DFT-LDA run on Al5Sb3As2 (C2) (remark: doubtful) finished: effective mass of electrons = 0.32 mₑ
revTPSS run on RbAlSbH (P63mc) finished: effective mass of electrons = 0.35 mₑ
DFT (r2SCAN) run on Li2CaPbCl6 (R3), +3% uniaxial strain along [0001] finished: effective mass of electrons = 1.16 mₑ
rev-vdW-DF2 run on C₂₆H₂₀N₂O₄Te₄ (C2/c) finished: effective mass of electrons = 2.02 mₑ
DFT-LDA run on CoCdCsH₆ (P312), external pressure of 12 GPa finished: effective mass of electrons = 0.90 mₑ
HSE06+D3 run on carbon dioxide-III finished: effective mass of electrons = 0.71 mₑ
DFT-LDA run on InAlPd₂Ta₂ (P4̄m2) (remark: doubtful: the gap is so narrow that the bands may be inverted) finished: effective mass of electrons = 0.25 mₑ
DFT (r2SCAN) run on BaSr2Ti3O9 (P-3m1) finished: effective mass of electrons = 0.62 mₑ
DFT (r2SCAN) run on Mg₃Cd₃SSe₅ (Cm) finished: effective mass of electrons = 0.18 mₑ
optB88-vdW run on Y2Zr2O7 (C2/m) finished: effective mass of electrons = 0.52 mₑ
DFT (PBEsol) run on MgPb2ZnTe4 (P3m1) finished: effective mass of electrons = 0.33 mₑ
DFT (r2SCAN) run on Mg₇CdS₆Se₂ (P3m1), +3% biaxial strain parallel to (0001) finished: effective mass of electrons = 0.30 mₑ
HISS run on Y₄OTe₅ (C2/m) (remark: doubtful: it relaxed to a cell whose proportions differ from the given one's by over 8%) finished: effective mass of electrons = 0.68 mₑ
TASK run on LiScO₂ (lithium scandate) (R3̄m) finished: effective mass of electrons = 1.43 mₑ
WC run on Li3MoO3H3 (R3) finished: effective mass of electrons = 3.30 mₑ
hybrid DFT (HSE06) run on Mg₂SiS₄ (P3̄m1), uniaxial strain ∥ [112̄0]: +2% finished: effective mass of electrons = 0.33 mₑ
DFT (PBEsol) run on AgIn4AlSe8 (P-42m) finished: effective mass of electrons = 0.10 mₑ
hybrid DFT (HSE06) run on PtNa₂C₆N₆ (P3̄1m) (remark: doubtful) finished: effective mass of electrons = 3.34 mₑ
GLLB-SC run on Zn₃Hg₂Cd₃S₈ (P3m1) finished: effective mass of electrons = 0.15 mₑ
optPBE-vdW run on CaOF (C2/m) finished: effective mass of electrons = 1.58 mₑ
DFT-LDA run on SiS2-type beryllium iodide finished: effective mass of electrons = 0.42 mₑ
DFT (PBEsol) run on GaY₃O₆ (Cmc2₁) finished: effective mass of electrons = 0.46 mₑ
DFT (r2SCAN) run on Sr₂NF (strontium nitride fluoride) (Fd3̄m) finished: effective mass of electrons = 0.39 mₑ
WC run on InAl₄P₂Sb₃ (Imm2), uniaxial strain ∥ [001]: +1.5% (remark: doubtful) finished: effective mass of electrons = 0.14 mₑ
GLLB-SC run on baddeleyite-type TiO2 (P21/c), +1% uniaxial strain along [010] (remark: doubtful) finished: effective mass of electrons = 2.29 mₑ [measured: unstrained TiO2 (anatase, I41/amd): electron mass = 1 m_e (single crystal)]
DFT (r2SCAN) run on Ca2ScNbO6 (Fm-3m) finished: effective mass of electrons = 0.61 mₑ
DFT (PBEsol) run on SrBaGeS₄ (P2₁/m), uniaxial strain ∥ [100]: -0.8% finished: effective mass of electrons = 0.73 mₑ
DFT (PBEsol) run on Zn₅Mg₂S₄Se₃ (R3m) finished: effective mass of electrons = 0.15 mₑ
DFT (PBEsol) run on Mg4SeSTe2 (P1) finished: effective mass of electrons = 0.21 mₑ
DFT (PBEsol) run on RbGeCl₃ (rubidium germanium chloride) (Cmcm) finished: effective mass of electrons = 0.65 mₑ
AK13 run on ZnBeSiGeAs₄ (C2), C2-type ordering (remark: doubtful) finished: effective mass of electrons = 0.25 mₑ
hybrid DFT (HSE06) run on ZnNa₂SiTe₄ (I4̄) finished: effective mass of electrons = 1.35 mₑ